{"compound": "hexagonal K3 La1 O9 Te2", "space_group": "P63/mmc", "method": "r²SCAN with spin–orbit coupling", "spin splitting ΔE_VB [meV]": 0.00, "α (VB spin splitting) [eV Å]": 0.00, "spin splitting Δ_CB [meV]": 0.00, "spin-splitting parameter α of the conduction band [eV Å]": 0.00}
{"compound": "Fr2RbScI6", "space_group": "Fm-3m", "method": "r²SCAN+rVV10", "Rb 4p orbital occupancy per atom": 6.0, "occupied Rb 4p band center relative to the valence band maximum [eV]": -9.77, "Sc 3d orbital occupancy per atom": 1.6, "I 5p orbital occupancy per atom": 5.6, "occupied I 5p band center relative to the valence band maximum [eV]": -1.16}